Computed values

## ZnEt2 adsorbed on bare Ru(0001), coverage 0.63 per nm², reacted: split into ZnC2H5 (on Ru) and C2H5 (on Ru), 1 Zn-C bond opened
r2SCAN+rVV10 results
min. d(Zn–Ru), adsorbate Zn to surface Ru: 2.64 angstrom
min. d(C–Ru), adsorbate C to surface Ru: 2.17 angstrom
min. d(H–Ru), adsorbate H to surface Ru: 1.94 angstrom